{"compound": "Ca8In2O11", "space_group": "No. 1", "system": "non-spin-polarized", "method": "r2SCAN", "density [g/cm³]": 4.11, "cohesive energy [eV/atom]": 5.36}
{"compound": "Na2Ge3P3", "space_group": "C2/m", "method": "r2SCAN", "energy of formation [eV/atom]": -0.32}
{"compound": "Al32AsP31", "space_group": "No. 215", "method": "r2SCAN", "volume [Å³/atom]": 20.6}
{"compound": "Ra3Ba4O2(O2)5", "space_group": "No. 139", "method": "HSE06", "volume [Å³/atom]": 18.3}
{"compound": "NbVO5", "space_group": "P4/n", "system": "no spin", "method": "r2SCAN+rVV10", "energy of formation [eV/atom]": -2.63}
{"compound": "NiIr4Ga3", "space_group": "I4/mmm", "system": "neutral Ni vacancy, Ni-rich", "method": "r2SCAN", "defect formation energy [eV]": 0.26}
{"compound": "Co8Ni8Ga16H", "space_group": "No. 107", "system": "non-spin-polarized", "method": "r2SCAN", "density [g/cm³]": 9.01, "cohesive energy [eV/atom]": 3.91, "states at Fermi level [per eV per atom]": 0.77}
{"compound": "CdIn3GeN5", "space_group": "No. 4", "method": "r2SCAN", "volume [Å³/atom]": 14.6}
{"compound": "defect chalcopyrite cadmium aluminum selenide", "system": "neutral cadmium monovacancy (V_Cd), Cd-rich", "method": "r2SCAN", "defect formation energy [eV]": 3.78}
{"compound": "CdAs2", "space_group": "I4122", "method": "HSE06", "theoretical band gap [eV]": 0.93, "expt.": "band gap = 1.0 eV (298 K)"}
{"compound": "Li3Hf9N11", "space_group": "No. 164", "method": "r2SCAN", "energy of formation [eV/atom]": -1.65}
{"compound": "KTbGeSeS3", "space_group": "No. 19", "method": "PBEsol, with faces that a learned potential relaxed and DFT didn't", "formation energy of a 5 nm particle, from slabs that a learned potential relaxed and DFT didn't [eV per atom]": -1.163}
{"compound": "Nb9As2S10", "space_group": "No. 189", "system": "(001) surface plane", "method": "r2SCAN", "surface energy [J/m2]": 0.13}
{"compound": "FeCoSi2", "space_group": "No. 4", "method": "r2SCAN", "energy of formation [eV/atom]": -0.40}
{"compound": "Ta2Pt3Se4S4", "space_group": "No. 55", "method": "r2SCAN+rVV10", "volume [Å³/atom]": 21.4}
{"compound": "Ti2InN", "space_group": "No. 164", "method": "r2SCAN", "energy of formation [eV/atom]": -1.17}
{"compound": "Nd15Al16O48", "space_group": "No. 155", "method": "r2SCAN", "remark": "4f moments left out; the magnetic order is undecided", "largest atomic moment [μB]": 0.36, "magnetisation [T]": 0.04, "size of the spin polarisation at Fermi level [%]": 74, "lead of parallel spins over the best other order [meV per magnetic atom]": 3}
{"compound": "LaBi8Fe7(BO3)16", "space_group": "No. 148", "method": "r2SCAN+U", "density [g/cm³]": 5.85}
{"compound": "MnZn6In16PbSn8Sb32", "space_group": "P-42m", "method": "r2SCAN+rVV10", "volume [Å³/atom]": 33.5}
{"compound": "silver tantalate (AgTaO3)", "space_group": "No. 167", "method": "r2SCANh", "net moment [μB/atom]": 0.00}
{"compound": "TaMnAl6", "space_group": "P4/mmm", "method": "r2SCAN", "largest atomic moment [μB]": 2.42, "magnetisation [T]": 0.18, "size of the spin polarisation at Fermi level [%]": 52, "lead of parallel spins over the best other order [meV per magnetic atom]": 14}
{"compound": "NaPt", "space_group": "No. 166", "method": "r2SCAN", "net moment [μB/atom]": 0.00}
{"compound": "beta-gallium(II) sulfide", "method": "r2SCAN+rVV10", "barrier to sliding [meV/Å²]": 1.35}
{"compound": "Ca2Mg3Au9", "space_group": "No. 21", "method": "r2SCAN", "surface energy of the lowest termination of the easiest face [J/m²]": 0.76, "work function of the lowest termination of the easiest face [eV]": 4.49}
{"compound": "BaNi5Ga3", "space_group": "No. 51", "method": "r2SCAN", "density [g/cm³]": 7.38, "energy above competing phases [meV/atom]": 45, "cohesive energy [eV/atom]": 4.07, "states at Fermi level [per eV per atom]": 0.60}
{"compound": "Ca3Pb4S7", "space_group": "No. 146", "system": "carriers: holes", "method": "HSE06", "hole mass in HSE06, in the lightest direction [mₑ]": 0.49, "hole mass in HSE06, in the heaviest direction [mₑ]": 0.60, "assured density-of-states mass of the holes in HSE06 [mₑ]": 0.78, "complexity factor of the holes in HSE06": 2.3, "assured complexity factor of the holes in HSE06": 1.6, "least vertical distance from the holes' band to the next, near its edge, in HSE06 [eV]": 0.27}
{"compound": "Sr2AlPN4", "space_group": "No. 82", "method": "HSE06", "net moment [μB/atom]": 0.00}
{"compound": "Ca2CdO3", "space_group": "C2/c", "method": "HSE06", "theoretical band gap [eV]": 3.50}
{"compound": "YPaO4", "space_group": "I41/amd", "method": "r2SCAN", "energy of formation [eV/atom]": -4.03}
{"compound": "Co5Ge", "space_group": "No. 12", "method": "r2SCAN", "density [g/cm³]": 9.13, "cohesive energy [eV/atom]": 4.56, "states at Fermi level [per eV per atom]": 0.708}
{"compound": "Mg16Cd7SnSe8S16", "space_group": "P1", "method": "HSEsol", "volume [Å³/atom]": 24.3}
{"compound": "HoNi6Pt24Pb", "space_group": "No. 6", "method": "r2SCAN", "density [g/cm³]": 18.58, "energy above competing phases [meV/atom]": 94, "states at Fermi level [per eV per atom]": 0.93}